We ran MACE-MPA-0 (machine-learned potential) on orthorhombic TiAl in Amm2 (remark: doubtful: the cell and its end members may not have kept one structure) and found that its enthalpy of mixing ΔH_mix with respect to pure P63/mmc titanium and P63/mmc aluminum is -291.4 meV/atom.